Calculated properties

Crystal	System	Theory	Remark	Result
amorphous mixed oxide of indium, gallium and zinc in the atomic proportions 2:3:1	O atom (bonded to 1 In and 2 Ga; 3.50 Å from the defect) at an O vacancy with one H 2.9 Å away (charge -1; as H on metal; the missing O was bonded to 2 In and 2 Ga; the metals nearest to the vacant site are Zn at 0.9 Å, In at 2.2 Å, In at 2.4 Å, Ga at 2.6 Å and Zn at 3.4 Å)	LAK on r2SCAN geometries	such values missed their lab check; a learned potential made the glass; metals trap two of the electrons, and in HSE06 such forms are almost never as stable as charge +1	C_Q (e²qQ/h) of ¹⁷O 5.68 MHz
amorphous ternary oxide containing gallium and zinc in a mole ratio of 5 to 1	O atom (bonded to 3 Ga; 3.04 Å from the defect) at an O vacancy (charge 0; the missing O was bonded to 3 Ga; nearest metals Ga at 1.5 Å, Ga at 1.8 Å, Ga at 2.4 Å, Zn at 3.2 Å and Ga at 3.5 Å)	LAK on r2SCAN geometries	such values missed their lab check; a learned potential made the glass	C_Q (e²qQ/h) of ¹⁷O 5.17 MHz
amorphous ternary oxide containing indium and zinc in a mole ratio of 5 to 1	O atom (bonded to 4 In; 3.28 Å from the defect) at an O vacancy (charge +2; the missing O was bonded to 1 In and 2 Zn; nearest metals In at 2.2 Å, Zn at 2.3 Å, Zn at 2.5 Å, In at 3.2 Å and In at 3.7 Å)	HSE06 on r2SCAN geometries	such values missed their lab check; a learned potential made the glass	C_Q (e²qQ/h) of ¹⁷O 3.35 MHz
amorphous ternary oxide containing gallium and zinc in a mole ratio of 2 to 1	O atom (bonded to 2 Ga and 1 Zn; 3.03 Å from the defect) at an O vacancy (charge 0; the missing O was bonded to 2 Ga and 2 Zn; nearest metals Zn at 1.6 Å, Zn at 1.6 Å, Ga at 1.9 Å, Ga at 2.5 Å and Ga at 3.5 Å)	DFT (r2SCAN)	such values missed their lab check; a learned potential made the glass	C_Q (e²qQ/h) of ¹⁷O 5.14 MHz; EFG asymmetry parameter η 0.82